DFT results

We ran PBEsol on lanthanum manganese oxide (La<sub>4</sub>Mn<sub>3</sub>O<sub>12</sub>) [I4/m] and found that its highest magnetic moment on any atom is 2.18 Bohr magnetons, its saturation magnetic polarisation J<sub>s</sub> is 0.16 T and its energy of the lowest non-ferromagnetic order relative to the ferromagnetic state is -32 meV per magnetic atom.
We ran r2SCAN on MnCr2Te2Se2 [R3m] and found that its highest magnetic moment on any atom is 4.31 Bohr magnetons, its saturation magnetic polarisation J<sub>s</sub> is 0.75 T and its energy of the lowest non-ferromagnetic order relative to the ferromagnetic state is 7 meV per magnetic atom.
We ran r2SCAN+U on CsCrCl3 [C2/c] and found that its highest magnetic moment on any atom is 3.43 Bohr magnetons, its saturation magnetic polarisation J<sub>s</sub> is 0.00 T and its energy of the lowest non-ferromagnetic order relative to the ferromagnetic state is -37 meV per magnetic atom. Experiment gives CsCrCl3 (phase not stated) an ordered moment of 3.2 μB (for Cr, neutron diffraction).
We ran r2SCAN on thallium manganese vanadium chloride (Tl<sub>2</sub>MnVCl<sub>6</sub>) [Fm-3m] and found that its highest magnetic moment on any atom is 4.41 Bohr magnetons, its saturation magnetic polarisation J<sub>s</sub> is 0.00 T and its energy of the lowest non-ferromagnetic order relative to the ferromagnetic state is -1 meV per magnetic atom.
We ran r2SCAN+rVV10 on Na<sub>3</sub>Mn<sub>8</sub>As<sub>3</sub>Te<sub>5</sub> [Pmm2] and found that its highest magnetic moment on any atom is 4.02 Bohr magnetons, its saturation magnetic polarisation J<sub>s</sub> is 0.00 T and its energy of the lowest non-ferromagnetic order relative to the ferromagnetic state is -410 meV per magnetic atom.
We ran PBE on nickel palladium chloride (Ni<sub>2</sub>PdCl<sub>6</sub>) [P2<sub>1</sub>/m] and found that its highest magnetic moment on any atom is 1.49 Bohr magnetons, its saturation magnetic polarisation J<sub>s</sub> is 0.31 T and its energy of the lowest non-ferromagnetic order relative to the ferromagnetic state is 0.0 meV per magnetic atom.
When potassium nickel oxide (KNiO<sub>2</sub>) [P2<sub>1</sub>2<sub>1</sub>2<sub>1</sub>] is calculated with r2SCAN+U, the highest magnetic moment on any atom is 1.80 Bohr magnetons, the saturation magnetic polarisation J<sub>s</sub> is 0.00 T and the energy of the lowest non-ferromagnetic order relative to the ferromagnetic state is -175.5 meV per magnetic atom.
When FeGaAl [Fdd2] is calculated with r2SCAN, the highest magnetic moment on any atom is 1.89 Bohr magnetons, the saturation magnetic polarisation J<sub>s</sub> is 0.00 T and the energy of the lowest non-ferromagnetic order relative to the ferromagnetic state is -246 meV per magnetic atom.